Simulation summary

bare W(110) slab, reaction MoCl5 → MoCl4* + Cl* at a full inhibitor layer of trimethoxy(propyl)silane (bound by Si(nPr)(OMe)3 → SiC5H13O2* + CH2O* + ½ H2; 2.0 per nm²), less one molecule per cell,, 1.48 nm² surface unit cell, gas-phase pressure of 10 Pa
functional: transition-state theory on r²SCAN+rVV10
remark: not checked against measurements; from a constrained structure, not a true saddle; other bonds change too; the product can fall back, so it assumes a further step that takes 1 s; the reference layer relaxed to a lower form; with estimated vibrations
log10(r_net / s⁻¹) per site at 250 °C, competing reactions neglected: -0.6
log10(r_net / s⁻¹) per site at 400 °C, competing reactions neglected: -0.3
log10(r_net / s⁻¹) per site at 550 °C, competing reactions neglected: -0.1